AgCuZnSiTe4 (I-4) by PBEsol => calculated gap between filled and empty levels 0.104 eV
trigonal Ga3Al3P4As2 (P3m1), neutral V_P (site 1 of 4), 48-atom cell by DD-RSH-CAM => calculated gap between filled and empty levels 0.000 eV
chalcopyrite copper indium sulfide, Zr_Cu, 1 in 8 by WC => calculated gap between filled and empty levels 0.000 eV
wurtzite-derived Mg2PN3, Co_P, 25% Co by DD-r2SCANH => calculated gap between filled and empty levels 3.191 eV
trigonal Ba2CaS3 (P-3m1), P_S (next to 3 Ba and 3 Ca), 1 in 12 by B3LYP => calculated gap between filled and empty levels 1.554 eV, net spin moment of the cell 1 μB, largest spin moment on one atom 0.323 μB
monoclinic SrCuTaS4 (P21/m), Pd_Cu, 1 in 4 by PBEsol => calculated gap between filled and empty levels 0.155 eV
wurtzite boron phosphide (P63mc), Pt_B, 1 in 36 by r2SCAN+D3(BJ)-ATM => calculated gap between filled and empty levels 0.000 eV
trigonal Hg2ZnSTe2 (P3m1) by HSE06 => calculated gap between filled and empty levels 0.081 eV
monoclinic Ba2VO4 (P21/c) by B3PW91 => calculated gap between filled and empty levels 2.676 eV, largest spin moment on one atom 0.884 μB
trigonal BaTlAs (P3m1), Zn_Tl, 1 in 9 by PBEsol => calculated gap between filled and empty levels 0.000 eV
triclinic HfSn3Se8 (P-1), Sb_Se (site 1 of 4), 1 in 16 by HSE06+D3(BJ) => calculated gap between filled and empty levels 0.000 eV
orthorhombic Al6As5Sb (C222), neutral V_As (site 2 of 3), 24-atom cell by r2SCAN (remark: doubtful: the moment doesn't fit the electron count, so bands are partly filled on this k-mesh) => calculated gap between filled and empty levels 0.000 eV
trigonal Hf2Sn2S5Se3 (P3m1), Cl_S (site 4 of 5), 1 in 15 by HSE06+D3(BJ) => calculated gap between filled and empty levels 0.000 eV
monoclinic Nb2AsP (C2), Ti_Nb (site 3 of 5), 1 in 16 by HSE06 (remark: doubtful) => calculated gap between filled and empty levels 0.000 eV
tetragonal cadmium germanium nitride (I-42d), Ag_Cd, 10% Ag by HSE12s => calculated gap between filled and empty levels 1.191 eV, net spin moment of the cell 1 μB, largest spin moment on one atom 0.336 μB
trigonal CdZn7O8 (P3m1), neutral V_Zn (site 3 of 7), 48-atom cell by HISS => calculated gap between filled and empty levels 0.000 eV, largest spin moment on one atom 0.575 μB